Computed values

Q: What does HSE06 on r²SCAN geometries give for an O atom (bonded to 2 In and 2 Zn; 3.99 Å from the defect) at interstitial H (charge -1; as H on metal; nearest metals In at 2.0 Å, In at 2.0 Å, Zn at 2.8 Å, In at 2.9 Å and In at 3.8 Å) in amorphous In-Zn oxide (In:Zn = 1:1) (remark: such values missed their lab check; a learned potential made the glass; usually not the lowest form at this charge)?
A: The quadrupole coupling C_Q of ¹⁷O is 2.71 MHz.